DFT results

Crystal  System  Theory  Remark  Result
Mn-doped Σ9 (221)[1-10] symmetric tilt grain boundary in fcc Cu  substitutional at Cu site, 1.3 solute atoms/nm²  r2SCAN meta-GGA  -  smallest distance between an manganese atom and any copper atom 2.41 Å; Bader charge of the Mn solute 0.77 e; expansion normal to the boundary relative to the clean boundary 0.02 Å; m_Mn, magnetic moment of the Mn solute 4.03 Bohr magnetons
monoclinic ZrO2  point defect S_{O}, O site with 3 Zr ligands, mean bond length 2.09 Å, net spin moment 0 μB when the charge is +6 and 1 μB when it is +5, metastable geometry at charge +6  HISS  it has rearranged away from the named sites; one charge is never the lowest (negative U); an unsure charge correction; this method missed its lab check  (5+/6+) defect level above the top of the valence band 2.76 eV; (5+/6+) defect level below the bottom of the conduction band 3.38 eV
hexagonal La2O3  point defect v_{La}, charge -2, spin 1/2, about Cs symmetry, nucleus: La with 7 O at 2.31 to 2.79 Å, 2.73 Å from the atom with the most spin, mean of 2 alike  r²SCAN on HSE06 geometries  this charge is never the stable one; the state is in doubt; the isotropic part lacks core polarization  isotropic HFCC for lanthanum-139 -5.47 MHz; anisotropic ¹³⁹La hyperfine coupling constant b (A∥ = a + 2b) 6.22 MHz
an O vacancy near the interface of Hf0.5Zr0.5O2/SiO2 on Si(001)  2.3 Å into the amorphous SiO2 from interface 3, the second interface of SiO2 with Hf0.5Zr0.5O2, at a site bonded to 2 Si  HSE06 hybrid DFT  one site in one model; includes a wider rearrangement of the stack; not converged with the cell's size; this method missed its lab check  Fermi energy relative to the Si VBM at which charge states +2 and 0 are equally stable 0.00 eV; trap depth below the Si conduction band, +2/0 transition 1.13 eV; +2/0 trap level above the valence band edge of amorphous Hf0.5Zr0.5O2 3.29 eV; (+2/0) charge transition level below the CBM of amorphous Hf0.5Zr0.5O2 2.02 eV; +2/0 trap level above the valence band edge of amorphous SiO2 3.83 eV; (+2/0) charge transition level below the CBM of amorphous SiO2 3.65 eV
palladinite (PdO)  r2SCAN lattice parameters and atomic positions  DFT (PBEsol)  it has a gap, or nearly one, in some functional, so may be no metal  (ρ₀λ)_a, constant mean free path 39.6 ×10⁻¹⁶ Ω m²; product of bulk resistivity and electron mean free path for current along c, with constant mean free path 63.4 ×10⁻¹⁶ Ω m²; product of bulk resistivity and electron mean free path ρ0λ (constant λ, conductivity averaged over directions) 45.3 ×10⁻¹⁶ Ω m²
HfCp(NMe2)3 adsorbed on α-cristobalite SiO2(101) with 2.4 OSiMe3 and 2.4 OH per nm²  molecular adsorption, coverage 0.61 nm⁻²  r²SCAN+rVV10  not checked against measurements; distant slab atoms move, so it may depend on the cell's size; one of several forms of this termination  adsorption energy, defined as E(adsorbate/surface) − E(surface) − E(free adsorbate) -0.77 eV
gas-phase abstraction Rh(C2H4)2(acac) + H → Rh(CH3C(O)CHC(CH2)O)(C2H4)2 + H2  acac: acetylacetonate  PBE0-D3(BJ)//ωB97X-D3(BJ)  the same calculation in ωB97M-V missed its lab check on activation energies  enthalpy of activation at 298 K (doublet pathway, from separated reactants) 14.9 kJ/mol
bare Si(100), with buckled dimers (p(2×2))  Al atom (bonded to 3 C, and to Si of the surface) of intact adsorbed AlEt3, coverage 0.85 per nm²  r²SCAN ΔSCF on r²SCAN+rVV10 geometries  its lab check passed, but had no case like this; its calibration, in a metal, may not carry over; at best metastable, as a reacted form is lower  EB(Al 2p3/2) (adsorbate-free surface E_vac = 0, calibrated to one experimental line) 76.60 eV
(001)-oriented SrRuO3/P4mm-BaTiO3/SrRuO3 heterostructure with SrO-terminated electrodes under short-circuit boundary conditions  17 cation planes with TiO2 outermost, SrRuO3 (Pm-3m perovskite) strained to the film's in-plane cell, sharp-interface monodomain model  LDA on r²SCAN+rVV10 geometries  the same calculation in r2SCAN+rVV10 missed its lab check; a band edge may be pinned at the Fermi level; includes any change in the interface's bonding  n-type SBH difference between polarization states (away from minus toward the electrode) 0.64 eV
B1 MgO  point defect Bi_{Mg}, [defect] = 1×10²⁰ cm⁻³, q = +1, ignoring scattering from mobile carriers  PBEsol (partly with r²SCAN force constants) + T-matrix and Boltzmann transport  the same calculation in r2SCAN missed its lab check on dopants that give free carriers; the defect's scattering is probably a little low  relative reduction in κph (300 K) 40 %; defect-induced thermal resistivity at 300 K 12 m K/kW
surface step CH3C(C)OH(ads) → CH3C(C)O(ads) + H(ads) on CsCl-structured RuSi(110) with mixed Ru/Si termination  -  harmonic transition-state theory on RPBE//rev-vdW-DF2  -  200 °C forward rate constant, log10(k/s⁻¹) 8.9; 300 °C forward rate constant, log10(k/s⁻¹) 9.7; 400 °C forward rate constant, log10(k/s⁻¹) 10.3; log₁₀(k_−1/s⁻¹), reverse step, per site with θ = 1 for each reacting adsorbate, T = 300 °C 10.4
surface reaction AlFI3* → AlI3* + F* on the Al-terminated γ-TiAl(110) surface  -  harmonic transition-state theory on rev-vdW-DF2  this method missed its lab check on barriers; the path may rise further; only an estimate, as no saddle converged; a reactant or product has no intact minimum; further bonds break past the saddle  200 °C forward rate constant, log10(k/s⁻¹) 3.7; 300 °C forward rate constant, log10(k/s⁻¹) 5.2; 400 °C forward rate constant, log10(k/s⁻¹) 6.3
O atom transfer from adsorbed HCHO to the Si-terminated Mo3Si(110) surface, leaving CH2*  -  rev-vdW-DF2  not checked against measurements  reaction energy at infinite separation of the adsorbed species -0.81 eV
amorphous mixed oxide of indium, gallium and zinc in the atomic proportions 2:1:1  Ga atom (bonded to 5 O at 1.85 to 2.32 Å), undefected host, quenched structure no. 1  HSE06 on r²SCAN geometries  such values missed their lab check; a learned potential made the glass  C_Q (e²qQ/h) of ⁷¹Ga -18.9 MHz
HCOOH(ads) → COOH(ads) + H(ads) on Mo(110) at an O precoverage of 6.2 nm⁻²  surface cell area 1.12 nm²  optB88-vdW//rev-vdW-DF2  the same calculation in rev-vdW-DF2 missed its lab check on clean surfaces' barriers; the barrier may be too high, as the path starts above the reactants' lowest state; the layer rearranges into a higher form than its reference, and a lower one may exist; any barrier to entering the layer is left out  energy of the activated complex relative to the reactant in the gas phase -0.75 eV
(CH3)3CNH2 adsorbate on an ε-TaN(10-11) slab with N termination  -  rev-vdW-DF2  this method missed its lab check on binding energies  harmonic Gibbs free energy of adsorption at 10 Pa and 200 °C -0.62 eV; harmonic Gibbs free energy of adsorption at 10 Pa and 300 °C -0.36 eV; harmonic Gibbs free energy of adsorption at 10 Pa and 400 °C -0.10 eV